Within rSCAN, Ga$_5$N$_4$P in I$\bar{4}$m2 is found to have a density of states within about 0.2 eV of the Fermi level of 0.035 states/eV per atom.
Within optB86b-vdW, Al$_2$Ru$_3$Si in Cmmm (ε$_{biax}$ = +1.5% in the (100) plane) is found to have a density of states within about 0.2 eV of the Fermi level of 0.597 states/eV per atom.